Mo$_{2}$V in C2/m, (001) surface plane, 13.1 Å thick film by DFT-LDA => work function φ 5.07 eV